{"formula": "Ge-Si oxidation in GeH2(OH)-SiH3 (cluster model for SiGe) by peroxyethanoic acid with added HF, aqueous", "case": "3 further explicit waters, etchant at 1 mol/L, its parts already together, multistep oxidation", "xc": "ωB97M-V/C-PCM//B3LYP-D4", "remark": "this method missed its lab check; ωB97M-V's barriers for Ge and SiGe are far above those from measured etch rates", "Gibbs energy barrier at 25 °C (largest rise from the reactants or any minimum reached first) [kJ/mol]": 97.5, "log10 of the Eyring rate per bond in s⁻¹ (25 °C, 1 mol/L of preassociated etchant)": -4.3}